First-principles data

Crystal & Space group & System & Theory & Remark & Result \\
\hline
AgAsClIn & No. 24 & -1% biaxial strain in the (001) plane & LDA & doubtful: the gap is so narrow that the bands may be crossed or inverted & calculated VBM–CBM gap 0.05 eV \\
HfS3Se3Zr2 & No. 156 & - & rev-vdW-DF2 & - & formation energy from the elements -1.54 eV per atom \\